First-principles data

1. Cs2CuF6 (I4/mmm), (100) surface, ending in 2 F over Cs2CuF2: r²SCAN outer atoms move out from slab middle (F) -0.15 Å
2. Nb2SiTe4 (P21/c), tellurium-site antimony (Sb_Te), Wyckoff 4e, x = 0.44, y = 0.02, z = 0.62: r²SCAN+rVV10 with HSE06 band edges transition level above valence band (0/-1) 0.06 eV, transition level below conduction band (0/-1) 0.32 eV
3. Ca2Br3Cl (P-3m1): r²SCAN+rVV10 nearest neighbours (Ca–Cl) 2.76 Å, nearest neighbours (Ca–Br) 2.88 Å
4. BaY2O4 (Pnma), Y vacancy, site 4c at 0.07 0.25 0.39, in the growth that favours it most: r²SCAN with HSE06 band edges (remark: further charges may be stable) formation energy with Fermi level in mid gap 1.46 eV
5. Ni0.333Ca0.667Nb2O6 (Pbcn), randomly substituted solid solution: r²SCAN+U mean nearest neighbour distances (Ni–O) 2.12 Å, mean nearest neighbour distances (Ca–O) 2.33 Å
6. K2ZrGe2O7 (C2/c), zirconium-site aluminum (Al_Zr): HSE06 transition level above valence band (+1/0) 1.13 eV, transition level below conduction band (+1/0) 4.81 eV, transition level above valence band (0/-1) 1.50 eV, transition level below conduction band (0/-1) 4.44 eV
7. β-NaBH4 (P42/nmc), boron-site silicon (Si_B), equilibrated with the crystal's decomposition phases: r²SCAN with HSE06 band edges (remark: further charges may be stable) formation energy with Fermi level in mid gap 1.68 eV
8. NbMo4 (110) surface (C2/m), terminated by Mo over Mo and Nb: r²SCAN surface energy 3.20 J/m2
9. Ag6GeO4(SO4) (I41/amd), neutral O vacancy, site 16h at 0 0.04 0.82, O-rich: r²SCAN formation energy 1.95 eV
10. andalusite (Al2SiO5), silicon-site phosphorus (P_Si), in the growth limit that most favours this defect: r²SCAN with HSE06 band edges formation energy with Fermi level at valence band top (charge +1) -3.25 eV, formation energy with Fermi level at valence band top (charge -1) 7.94 eV
11. Mg2CdTe3 (010) surface (Cc), terminated by MgCdTe2 over Mg2Te2: r²SCAN+rVV10 outer atoms move out from slab middle (Te) 0.20 Å, outer atoms move out from slab middle (Cd) -0.58 Å, outer atoms move out from slab middle (Mg) -0.54 Å
12. β-Y(BH4)3, yttrium-site zirconium (Zr_Y), equilibrated with the crystal's decomposition phases: r²SCAN with HSE06 band edges (remark: further charges may be stable) formation energy with Fermi level in mid gap 2.07 eV